First-principles data

- Ba6Au3SbAs2 [Immm, #71]: optB88-vdW mixing enthalpy with respect to Fm-3m Ba2AuSb and Fm-3m Ba2AuAs 1.077 meV per atom